compound & case & theory & shortest bond length from Sn to the ligand's ring N [Å] & longest bond length from Sn to the ligand's ring N [Å] & shortest Sn–OH2 bond length [Å] & d$_{max}$(Sn–OH2) [Å] \\
\hline
aqueous [Sn(C3H4N2)2(H2O)2]²⁺ & distorted seesaw, singlet, ligand bound by 2 ring N, protonated at ring N ×2; ligand, in any protonation state: imidazole & B3LYP-D4/C-PCM with no outer waters & 2.263 & 2.271 & 2.514 & 2.524 \\